When a substitutional Ga impurity at the Al site (GaAl) in Al1 F5 Mn1 (space group #63) (1 in 6) is calculated with GGA-PBEsol, the substitution energy is 3.78 eV.
We ran GGA-PBEsol on a substitutional Sn impurity at the Al site (SnAl) (site 2 of 5) in Al9 Nb1 Ti2 (space group #12) (1 in 27) and found that its substitution energy is 0.30 eV.